Calculations on non-crystalline Sn0.46In0.27Hf0.16Ga0.11O1.81 with r²SCAN+rVV10 (remark: a learned potential made the glass) yield a harmonic lattice specific heat C_V at 500 K of 0.416 J/g·K and a harmonic lattice specific heat C_V at 600 K of 0.429 J/g·K.